Cu4CoTa in F-43m
functional: DFT-LDA
cell volume per atom: 11.7 Å³ per atom

Mo3Nb2 in I4/mmm
functional: r²SCAN+D3(BJ)+SOC
cell volume per atom: 16.2 Å³ per atom

AgCuGeS2Te in Cm, (010) plane strained biaxially by -1.5%
functional: r²SCANh
cell volume per atom: 22.5 Å³ per atom

LaAg2Ca in Fm-3m
functional: OFR2
cell volume per atom: 25.4 Å³ per atom

ZnMg3Ba4Ge4 in I-42m
functional: HSE06 hybrid DFT
cell volume per atom: 28.3 Å³ per atom

inverse Heusler CoFe2Si in F-43m, (001) plane strained biaxially by +0.75%
functional: SCAN+rVV10
cell volume per atom: 10.7 Å³ per atom

Tl3KFr2Cl6 in Amm2
functional: r2SCAN meta-GGA
cell volume per atom: 37.8 Å³ per atom

TlNa3I4 in Cmmm
functional: DFT (PBEsol)
cell volume per atom: 35.2 Å³ per atom

Mg4Bi2O in I4/mmm
functional: r2SCAN meta-GGA
cell volume per atom: 20.3 Å³ per atom

Y3AsBi2 in P-3m1
functional: DFT (PBEsol)
cell volume per atom: 28.0 Å³ per atom

Hg2Cd3S4Te in R3m
functional: r2SCAN meta-GGA
cell volume per atom: 27.4 Å³ per atom

Lu3C in Immm
functional: DFT-LDA
cell volume per atom: 21.2 Å³ per atom

InTi2B2 in Cmmm
functional: r²SCAN+SOC
cell volume per atom: 12.6 Å³ per atom

NiNbTi in Fmmm
functional: SevenNet-l3i5 (machine-learned potential)
cell volume per atom: 15.2 Å³ per atom

ZnInTlSiTe4 in I222
functional: HSE06 hybrid DFT
cell volume per atom: 30.9 Å³ per atom

ZrScS in P4/nmm
functional: HSE06 hybrid DFT
cell volume per atom: 20.0 Å³ per atom